{"formula": "Ag2InAsTe4", "sg": "I-4", "case": "Pb substituting for As, 1 in 4", "xc": "r²SCAN", "calculated ε(lowest unoccupied) − ε(highest occupied) [eV]": 0.000}
{"formula": "N7Sc4Y3", "sg": "No. 107", "case": "point defect Zr_Sc (site 1 of 4), 25% Zr substitution", "xc": "r²SCAN", "calculated ε(lowest unoccupied) − ε(highest occupied) [eV]": 0.000}
{"formula": "Pb3Se2SnTe2", "sg": "No. 160", "case": "point defect V_Te (q = 0) (next to 6 Pb), 32 atoms per supercell", "xc": "LDA", "calculated ε(lowest unoccupied) − ε(highest occupied) [eV]": 0.000, "calculated largest Eg near the Fermi energy [eV]": 0.215}
{"formula": "HgTe", "sg": "No. 216", "case": "point defect I_Te, 12.5% I substitution", "xc": "HSE06", "calculated ε(lowest unoccupied) − ε(highest occupied) [eV]": 0.000}
{"formula": "MgSbSn", "sg": "No. 1", "case": "point defect V_Mg (q = 0) (site 1 of 2), 24 atoms per supercell", "xc": "HSE06", "calculated ε(lowest unoccupied) − ε(highest occupied) [eV]": 0.000}
{"formula": "AlBGa4P6", "sg": "No. 156", "case": "point defect V_Ga (q = 0) (site 4 of 4), 48 atoms per supercell", "xc": "PBEsol+D3", "calculated ε(lowest unoccupied) − ε(highest occupied) [eV]": 0.000}
{"formula": "Cu2CdGeSe4", "sg": "Pmn21", "xc": "HSE06", "calculated ε(lowest unoccupied) − ε(highest occupied) [eV]": 0.945}
{"formula": "8H-SiC", "sg": "P63mc", "case": "Cd substituting for Si (site 3 of 4), 12.5% Cd", "xc": "LDA", "calculated ε(lowest unoccupied) − ε(highest occupied) [eV]": 0.000}